Simulation summary

We ran WC on tetrataenite (FeNi) and found that its density of states within about 0.2 eV of the Fermi energy is 0.642 states/eV per atom, its avg. Fermi velocity vF is 4.481 10⁵ m/s, its spin polarization near the Fermi level is -23.67 % and its largest on-site spin moment is 2.518 Bohr magnetons. In experiments on Fe0.5Ni0.5 (alloy, Fm-3m), the ordered moment is 2.54 μB (single crystal, for Fe, 300 K, disordered, neutron scattering). When rhombohedral MgSc4Ag2Zn (space group R-3m) is calculated with DFT-PBEsol, the density of states within about 0.2 eV of the Fermi energy is 1.045 states/eV per atom, the shear modulus (VRH average) is 31.52 GPa, the Hill-averaged Young's modulus is 83.30 GPa, the single-crystal elastic constant C11 is 131.8 GPa, the single-crystal elastic constant C12 is 58.97 GPa and the single-crystal elastic constant C13 is 42.90 GPa. When cubic MoPt12 (space group Im-3) is calculated with DFT-r2SCAN, the density of states within about 0.4 eV of the Fermi energy is 1.065 states/eV per atom. When RuTi2O6 (space group P312) (on the lattice of TaTi2O6) is calculated with DFT-PBEsol, the density of states within about 0.2 eV of the Fermi energy is 0.398 states/eV per atom, the spin polarization near the Fermi level is -66.31 % and the largest on-site spin moment is 1.243 Bohr magnetons. We ran TASK on Rb3AlF6 (space group I4/mmm) and found that its electron effective mass is 0.57 m_e. When cubic cobalt phosphoselenide (space group P2_13) is calculated with WC, the cell volume per atom is 14 Å3/atom. We ran revTPSS on tetragonal TaPd6Al (space group P4/mmm) (-1% [001] uniaxial strain) and found that its calculated E_gap is 0.0 eV. We ran DFT-r2SCAN on Ba2ZnAg3Sn4 (space group P-4m2) (on the lattice of Ba2MgAg3Sn4) and found that its average distance from each atom to its closest neighbor is 3.008 Å and its mean bond length between the Zn site and its 4 nearest neighbours is 2.821 Å. When hexagonal La3FeGaS7 (space group P6_3) (spin polarization neglected) is calculated with DFT-PBEsol, the relative energy vs. the run started from ferromagnetic order is -0.05 meV per Fe atom. When HfNbCoSi2 (space group C2/m) (+3% biaxial strain in the (010) plane) is calculated with DFT-r2SCAN, the density of states within about 0.2 eV of the Fermi energy is 0.569 states/eV per atom, the strain energy Es is 23.68 meV per atom and the average in-plane stress (σxx + σyy)/2 (tensile > 0) is 8.014 GPa. We ran DFT-r2SCAN on Be2Mg5S4Se3 (space group R3m) and found that its directionally averaged hole effective mass (harmonic mean) is 0.707 m_e. When hexagonal vanadium digermanide (space group P6_222) (biaxial ε∥ = +1%, (0001) plane) is calculated with DFT-r2SCAN, the cell volume per atom is 15 Å3/atom. When cubic ZrRuFeSn (space group P-43m) is calculated with DFT-PBEsol, the isotropic aggregate VP is 5.886 km/s, the polycrystalline shear wave velocity is 3.269 km/s and the ΘD (elastic) is 434.5 K. When tetragonal Mo2Co (space group I4/mcm) (-1.5% [110] uniaxial strain) is calculated with EAM (force field), the cell volume per atom is 14 Å3/atom. When monoclinic BaTa3O8 (space group P2_1/m) is calculated with DFT-r2SCAN, the density of states within about 0.4 eV of the Fermi energy is 0.243 states/eV per atom. We ran DFT-r2SCAN on Co3Zn (space group Imm2) and found that its net magnetization is 1.3 μ_B/atom. We ran DFT-PBEsol on monoclinic GaHfZr2N4 (space group P2/m) (fixed ScHfZr2N4 cell) and found that its density of states within about 0.2 eV of the Fermi energy is 0.335 states/eV per atom, its shear modulus (VRH average) is 109.8 GPa, its Hill-averaged Young's modulus is 282.2 GPa, its isotropic Poisson ratio (VRH) is 0.284, its isotropic aggregate VP is 6.447 km/s and its polycrystalline shear wave velocity is 3.538 km/s. When rock salt gallium(III) nitride (space group Fm-3m) (biaxial ε∥ = +0.75%, (110) plane) is calculated with DFT-PBEsol, the strain energy Es is 1.747 meV per atom and the average in-plane stress (σxx + σyy)/2 (tensile > 0) is 3.925 GPa. We ran rev-vdW-DF2 on NS (space group P21/c) (remark: doubtful) and found that its electron effective mass is 2.13 m_e. We ran r²SCAN+D3(BJ) on orthorhombic H5AsCl2 (space group Imm2) (remark: without LO-TO splitting) and found that its highest Γ-point phonon frequency is 2224 cm^-1. We ran DFT-HSE06 on tetragonal W2IrPtNi2 (space group P4mm) and found that its lowest q = 0 optical phonon frequency ν_opt (minus sign if imaginary) is 71.73 cm^-1. When GeSi7 (space group Cm) (-1.6% biaxial strain in the (010) plane) is calculated with DFT (LDA) (remark: doubtful: the gap is so narrow that the bands may be inverted), the electron effective mass is 0.27 m_e. When hexagonal Ru2Si (space group P-62m) is calculated with DFT-PBEsol, the calculated E_gap is 0.0 eV. We ran WC on trigonal PtCu5Al4 (space group P3m1) (-3.6% (0001) biaxial strain, out-of-plane dimension fixed) and found that its density of states within about 0.2 eV of the Fermi energy is 0.282 states/eV per atom.